Cd₄MgTe₅ (Imm2), biaxial ε∥ = +1.2%, (010) plane | DFT (PBE) | E_strained − E_unstrained 1.667 meV per atom | direction-averaged in-plane stress σip (positive for tension) 0.707 GPa
Mn3Co2Ni (P4/mmm), +1.6% biaxial strain in the (001) plane | PET-OMat-S (machine-learned potential) | E_strained − E_unstrained 4.363 meV per atom | direction-averaged in-plane stress σip (positive for tension) 3.706 GPa
bismuth antimonide (BiSb) (R3m), biaxial ε∥ = +1.5%, (112̄0) plane | PET-OMat-S (machine-learned potential) | E_strained − E_unstrained 3.289 meV per atom | direction-averaged in-plane stress σip (positive for tension) 1.036 GPa
CoNi₆Pt₇ (C2/m), uniaxial [001] strain of +0.5% | MACE-MPA-0 (machine-learned potential) | E_strained − E_unstrained 0.206 meV per atom | stress along the uniaxial loading direction (positive for tension) 0.986 GPa
Fe3PtNi4 (P4/mmm), +1% uniaxial strain along [001] | MACE-MPA-0 (machine-learned potential) | E_strained − E_unstrained 0.789 meV per atom | stress along the uniaxial loading direction (positive for tension) 2.145 GPa
tsumoite (bismuth monotelluride), biaxial ε∥ = +2.4%, (0001) plane | PBE+D3(BJ) | E_strained − E_unstrained 7.332 meV per atom | direction-averaged in-plane stress σip (positive for tension) 1.429 GPa
Au₃Cu₃Sn₂ (Amm2), under +3.38% shear between [001] and [100] | PET-OMat-S (machine-learned potential) (remark: doubtful: it relaxed to a cell whose proportions differ from the given one's by over 8%) | E_strained − E_unstrained 2.166 meV per atom | shear stress 1.161 GPa
GeO₈SiSn₂ (Imm2), biaxial ε∥ = -2.4%, (001) plane | rigid-ion Morse (force field) | E_strained − E_unstrained 17.41 meV per atom | direction-averaged in-plane stress σip (positive for tension) -11.58 GPa
C, sheet, -3% biaxial strain in its plane | DFT (PBEsol) | E_strained − E_unstrained 67.46 meV per atom | mean in-plane 2D stress (positive = tensile) -14.63 N/m
Mg3CdZn4O8 (Pm), +1.5% shear strain between [001] and [010] | SevenNet-0+D3(BJ) (machine-learned potential) | E_strained − E_unstrained 0.323 meV per atom | shear stress 0.551 GPa
Ag2Cu2Al (R3m), -0.8% biaxial strain in the (0001) plane | PET-OMAD-S (machine-learned potential) | E_strained − E_unstrained 0.961 meV per atom | direction-averaged in-plane stress σip (positive for tension) -1.377 GPa
CdInAlO4 (R3m), +2.25% shear strain between [11-20] and [0001] | PET-OMat-S+D3(BJ) (machine-learned potential) | E_strained − E_unstrained 0.427 meV per atom | shear stress 0.588 GPa
GeSi (I4̄m2), biaxial ε∥ = -0.8%, (001) plane | GFN1-xTB (tight binding) | E_strained − E_unstrained 1.142 meV per atom | direction-averaged in-plane stress σip (positive for tension) -0.997 GPa
Se₇TeW₄ (P3m1), biaxial ε∥ = -1.5%, (0001) plane | SevenNet-0+D3(BJ) (machine-learned potential) | E_strained − E_unstrained 6.157 meV per atom | direction-averaged in-plane stress σip (positive for tension) -3.239 GPa
GeSi₂Sn (P4̄m2), biaxial ε∥ = +1%, (001) plane | GFN1-xTB (tight binding) | E_strained − E_unstrained 1.410 meV per atom | direction-averaged in-plane stress σip (positive for tension) 0.878 GPa
α-tantalum hemicarbide (P3̄m1), biaxial ε∥ = +1.2%, (0001) plane | DFT (r2SCAN) (remark: doubtful: it includes the strain energy of another functional's geometry) | E_strained − E_unstrained 1.092 meV per atom
HfNi12Ga3 (P4/mmm), +1% biaxial strain in the (001) plane | PET-OMat-S (machine-learned potential) | E_strained − E_unstrained 1.402 meV per atom | direction-averaged in-plane stress σip (positive for tension) 1.858 GPa
ZnSnN2 (P-6m2), +2% uniaxial strain along [1-100] | PET-MAD-S 1.6 (machine-learned potential) | E_strained − E_unstrained 2.097 meV per atom | stress along the uniaxial loading direction (positive for tension) 2.788 GPa
tetragonal barium titanium oxide, uniaxial [001] strain of -3% | vdW-DF-C09 | E_strained − E_unstrained 5.825 meV per atom | stress along the uniaxial loading direction (positive for tension) -5.740 GPa
Ga₂NP (P4̄m2), uniaxial [100] strain of -1.2% | DFT (PBE) | E_strained − E_unstrained 1.242 meV per atom | stress along the uniaxial loading direction (positive for tension) -2.112 GPa
In₂S₂Se (Cc), biaxial ε∥ = -4.5%, (001) plane | DFT (PBEsol) | E_strained − E_unstrained 43.58 meV per atom | direction-averaged in-plane stress σip (positive for tension) -6.755 GPa
Al₃O₆Y (C2/m), -3.6% (001) biaxial strain, out-of-plane dimension fixed | DFT (PBE) | E_strained − E_unstrained 40.91 meV per atom | direction-averaged in-plane stress σip (positive for tension) -16.29 GPa
Fe₇Mn (Cmmm), biaxial ε∥ = +0.5%, (010) plane | MEAM (force field) | E_strained − E_unstrained 0.589 meV per atom | direction-averaged in-plane stress σip (positive for tension) 1.585 GPa
La₃O₆Y (Cm), biaxial ε∥ = -2%, (001) plane | DFT (PBEsol) | E_strained − E_unstrained 9.935 meV per atom | direction-averaged in-plane stress σip (positive for tension) -5.109 GPa